B3LYP-D4/C-PCM gives the third transition state in the aqueous cleavage of the Si-As bond of Si(OH)3-AsH2 (a cluster model of arsenic-doped silicon) by OH⁻ (3 further explicit waters, etchant at 1 mol/L, associative path; at this point: H transfer) a Si-As bond distance (bond to the leaving group) of 3.994 Å and a modulus of the imaginary frequency ωi of 1216 1/cm.
ωB97M-V/C-PCM//B3LYP-D4 predicts that Si–O hydrolysis (cluster: SiF₃-OSiF₃, model for: SiO₂, reagent and solvent: water) (associative pathway in pure water, 3 extra explicit H2O) (remark: this method missed its lab check; the change with temperature is unreliable) has a log₁₀(k_TST/s⁻¹) per bond (pure H₂O, 80 °C) of 7.7 and a log₁₀(k_TST/s⁻¹) per bond (pure H₂O, 160 °C) of 7.0.
r²SCAN-D4//ωB97X-D3(BJ) predicts that the gas-phase silylation MoCl4 + SiH4 → Mo(SiH3)Cl3 + HCl (remark: not checked against measurements) has a ΔH‡(298 K) relative to separated reactants on the triplet surface of 116.8 kJ/mol.
r²SCAN on HSE06 geometries gives the V_Ga defect in InGaZnO₄ in P2/m (Ga and Zn ordered in rows, charge 0, spin 1/2, about C1 symmetry, nucleus: In with 6 O at 2.13 to 2.22 Å, 4.74 Å from the atom with the most spin) (remark: the state is in doubt; the sign means little, as η is near 1) a NQCC of ¹¹⁵In of 142 MHz.